Computed values

compound, space group, system, functional, remark, result
rutile stannic oxide, -, "antimony-zinc pair (SbSn–ZnSn), charge +1, spin 1, about C1 symmetry, nucleus: Zn with 5 O at 1.95 to 2.22 Å, part of the defect, 2.29 Å from the atom with the most spin", HSE06, the isotropic part lacks core polarization, ⁶⁷Zn principal hyperfine coupling constant (smallest in magnitude) -5.39 MHz; zinc-67 hyperfine interaction along the principal axis of intermediate coupling strength -6.16 MHz; ⁶⁷Zn HFC tensor eigenvalue of greatest magnitude -6.58 MHz
a-In₂O₃ with interstitial H, -, mean of the values at the individual sites, HISS + transition-state theory with r2SCAN prefactors, a learned potential made the glass; not checked against measurements; in r2SCAN it would probably ionise first at some sites; a larger cell would probably lower r2SCAN's barrier at some sites, "log₁₀ Γ (Γ in s⁻¹), minimum-barrier H hop between metal sites, charge -1, T = 100 °C 2.8; log₁₀ Γ (Γ in s⁻¹), minimum-barrier H hop between metal sites, charge -1, T = 250 °C 5.7; log₁₀ Γ (Γ in s⁻¹), minimum-barrier H hop between metal sites, charge -1, T = 400 °C 7.4"
"metal-insulator-metal stack (monoclinic HfO₂(001), Ti₃AlC(001) electrodes)", -, O atom (bonded to 2 Hf at 1.97 to 2.04 Å and 1 La at 2.41 Å; bonded to the added La; 2.7 Å into the monoclinic HfO2(001) from the electrode's outer plane) at La on Ti's site (0.5 Å outside the electrode's outer plane) in a stack, r2SCAN ΔSCF, atoms' shifts narrowly missed their lab check; one small model of the interface; atoms move off their sites; the stack's own moments are left out; the oxide's binding energies are probably too high, "O 1s BE (vs. E_F, calibrated to one measured line) 530.78 eV"
iridium monosilicide (IrSi), No. 62, zinc replacing silicon (ZnSi), r2SCAN, -, "Bader charge on Zn 0.50 e; Zn site moment, m(Zn) 0 μB; trace of the relaxation volume tensor 1.7 Å^3; closest Zn-Ir contact 2.52 Å; closest Zn-Si contact 2.70 Å"
clean Cu(111) surface after addition of 13.7 N/nm², -, "recoil ejection of N from the surface, 6.271 eV N recoil perpendicular to and away from the surface, outermost site, 4 N–Cu surface bonds, cell area 0.66 nm², 0 K, one run", r2SCAN molecular dynamics, "may be off, as the trajectory didn't conserve energy well", force on N at 93.74 fs (positive back toward the surface) 0.01 eV/Å
"hydroxylated α-cristobalite SiO₂(101) (single silanols, 4.9 OH/nm²)", -, "band of the skeletal bend at C bonded to three C and Hf (mixed with the skeletal bend at CH bonded to two C and Hf; 2 modes per cell) at the reacting site after the step O-H* + Hf(MeCp)2Me(OMe) → O-Hf(MeCp)2Me* + MeOH, in-plane cell area of 1.6 nm²", PBEsol, "not checked against measurements; the product may have lower forms; rough, from few k-points", per-cell infrared absorption intensity summed over x and y in the surface plane 6.3 km/mol
zirconium monocarbide (ZrC), No. 225, "vacancy-assisted gold migration, on the Zr sublattice, in a pair with one Zr vacancy", r2SCAN, -, Bader charge on Au in the most stable configuration -0.29 e; magnetic moment of Au in the lowest-energy state 0 μB; relaxation volume in the lowest-energy state -5.3 Å^3; shortest Au-C distance in the lowest-energy state 2.33 Å
(0001) face of beta-Si₃N₄ carrying 6.0 NH₂ and 6.0 NH groups per square nanometer, -, "etch step (*N)2(*NH)ZrF + HF(g) → (*N)2ZrF2···*NH2 (HF adding across the Zr-N back bond (to *NH); Zr in place of the reacting Si atom; the site also has a dative bond to *NH), simulation cell of 1.50 nm²", transition-state theory on HSE06-D3(BJ)//r2SCAN+rVV10 with a ωB97M-V cluster correction, r2SCAN+rVV10 missed its lab check on barriers; this method's largest rise lies between other states, common logarithm of the rate coefficient in s⁻¹ for crossing the barrier from the adsorbed state at 25 °C 2.8; common logarithm of the rate coefficient in s⁻¹ for crossing the barrier from the adsorbed state at 250 °C 7.3; common logarithm of the rate coefficient in s⁻¹ for crossing the barrier from the adsorbed state at 600 °C 9.8